{"compound": "CaLaZn4", "space_group": "F-43m, cubic", "method": "DFT (r2SCAN)", "reflectance trough wavelength [nm]": 630, "dip reflectivity R_dip [%]": 65}